Calculated properties

r2SCAN predicts that the barium titanium manganese selenide Ba2TiMnSe6 (#164) (remark: not the ground state) has an atomic volume of 26.0 Å³ per atom.
r2SCAN+D3(BJ) predicts that the indium tin telluride In2SnTe (#122) has an atomic volume of 35.9 Å³ per atom.